DFT results

[LAK ΔSCF on r2SCAN geometries] a-In–Ga–Zn–O with cation ratio In:Ga:Zn = 3:1:1, metal atom (of those within 4 Å) whose 1s level changes most at interstitial H (charge +1) (remark: not checked against measurements; a learned potential made the glass; some sites include a lasting rearrangement of the glass): 1σ spread of the In 3d core-level binding-energy shift over 11 sites where that atom is In = 0.16 eV
[harmonic transition-state theory on rev-vdW-DF2] formation of Mo(NH)* and HF* from Mo(NH)F* and H* on the (001) facet of β-Mo2N terminated by both molybdenum and nitrogen (remark: this method missed its lab check on barriers; the program warned about an electronic state; the barrier may be far too high, as the path may not begin at the reactant's lowest pose): log10 k_b (s⁻¹ per site, unit coverages) at 300 °C = 9.9